Computed values

crystal  space group  system  method  change in the relaxation volume on pairing [Å³]  largest displacement of a host atom [Å]  Bader charge of Ru [e]  shortest Ru-Mo distance [Å]  displacement of Ru off the lattice site [Å]  Bader charge of S [e]
Mo  Im-3m  Ru-S pair (Ru on Mo's site and S on Mo's site), 108-site supercell, 4.65 Å apart, on lattice sites 4.46 Å apart, sharing 1 host neighbour  DFT-r2SCAN  -0.1  0.05  -0.82  2.74  0.00  -1.03